DFT results

Formula  Space group  Theory  Result
tetragonal Al2PtNiCo2Mn2  P-4m2  r2SCAN meta-GGA  Js 1.16 T; degree of spin polarisation at the Fermi energy 92 %
triclinic Co2P2O7 (dicobalt diphosphate)  P-1  r2SCAN+U shifted to the HSE06 gap  n∞ 1.73; ion-clamped dielectric constant 2.98; refractive index at 589 nm 1.74; optical anisotropy Δn in the long-wavelength limit 0.025; Δn(589 nm) 0.028; Abbe value 59
tetragonal BiLaCaBaO6  P42/nnm  r2SCAN meta-GGA  energy spacing of the two uppermost valence bands 0.00 eV
tetragonal VSe2O6  P4cc  r2SCAN+U  CBM effective mass 6.30 mₑ
monoclinic IrNb2Ti8  C2/m  r2SCAN meta-GGA  Bader partial charge averaged over Ti sites 0.67 e; Bader partial charge averaged over Nb sites -1.14 e; Bader partial charge averaged over Ir sites -3.06 e
tetragonal AlMgNaH6  P42nm  r2SCAN meta-GGA  formation energy from the elements -0.2 eV per atom
cubic perovskite PaRbO3  -  r2SCAN meta-GGA  cell volume per atom 17 A^3/atom
Y2Rh2CuSi3  Amm2  r2SCAN meta-GGA  bare intraband plasma frequency ħω_p 3.91 eV; minimum unscreened plasma energy over polarizations 3.35 eV; lowest plasmon frequency 16.96 eV; negative of the ratio of the real to the imaginary part of the permittivity at 633 nm 0.18; solar energy absorption of an opaque layer 45 %; visible light transmittance of a 10 nm film 36 %